DFT results

Formula & System & Theory & Remark & Defect level +2/0 below EC (positive = below the CBM), with each charge state at its minimum-energy site [eV] \\
\hline
V_O in a-InGaZnO4 & 168-atom supercell, sample 5 & HSE06 (relaxed in HSE06) & a learned potential made the glass; not checked against measurements; the RPA puts such levels lower in energy; corrected for the glass's own relaxation & -0.13 \\